We ran PET-OMat-S (machine-learned potential) on trigonal ordered Cd0.25Zn0.75S (space group P3m1) and found that its frequency of the lowest Γ-point optical mode (negative values denote imaginary frequencies) is 44.44 cm-1.
We ran DFT (PBEsol) on monoclinic Ga4Al4As7Sb (space group Pm) and found that its electron effective mass is 0.05 m_e.
We ran SevenNet-l3i5 (machine-learned potential) on cubic CuPtSb (space group F-43m) and found that its average volume per atom is 19.0 Å³ per atom.
When ZnSnS2 (space group P4/nmm) (at 2 GPa) is calculated with rVV10, the computed energy band gap is 0.00 eV.
When MnGe4Se2Te3 (space group I4mm) is calculated with PET-OMat-S (machine-learned potential), the average volume per atom is 25.4 Å³ per atom.
We ran r2SCAN meta-GGA on PbSi3CGe3 (space group R3m) and found that its heat of formation is 0.38 eV per atom.
When trigonal ordered Hg0.5Zn0.5S (space group P3m1) (-2% uniaxial strain along [11-20]) is calculated with DFT (PBE), the unit-cell parameter a is 4.029 angstrom, the unit-cell parameter c is 20.16 angstrom, the mass per unit volume is 5.888 g/cm3, the mean distance to the closest neighbouring atom is 2.437 angstrom, the shortest S nearest-neighbour distance is 2.346 angstrom and the distance from S to its farthest first-shell neighbor is 2.560 angstrom.
When a sheet of GeSb2Se2Te2 (-0.75% biaxial strain in its plane) is calculated with DFT (PBE) (remark: doubtful), the EA is 5.10 eV.
We ran DFT (PBE) on tetragonal InAl2Sb3 (space group I-4m2) and found that its computed energy band gap is 0.82 eV.
When Ni4CdGe (space group P-6m2) is calculated with PET-OMat-S (machine-learned potential), the elastic stiffness coefficient c44 is 11.25 GPa, the VRH Poisson's ratio is 0.420, the longitudinal sound velocity vl (polycrystalline) is 4.556 km s⁻¹, the transverse wave speed cT in a polycrystalline solid is 1.688 km s⁻¹ and the Debye temperature from elastic wave velocities is 243.4 K.
When trigonal Ge2SbScTe5 (space group P3m1) is calculated with DFT-LDA (remark: doubtful: it includes the strain energy of another functional's geometry), the heat of formation is -0.39 eV per atom.
We ran DFT (PBEsol) on SC16 GaAs (space group Pa-3) and found that its frequency of the lowest Γ-point optical mode (negative values denote imaginary frequencies) is 62.13 cm-1.